DFT results

Task: estimate the r2SCAN+rVV10 result for strontium and tungsten co-doped o-HfO2 (Pbcn), dopant contents 3.12% Sr and 3.12% W of cation sites (zero external stress, random alloy modelled by one Hf30SrWO64 SQS).
Answer: effective coordination number of strontium 6.3, average first-shell bond length of Sr 2.412 Å, effective coordination number of hafnium 5.8, average first-shell bond length of Hf 2.081 Å, effective coordination number of tungsten 5.6 and average first-shell bond length of W 1.912 Å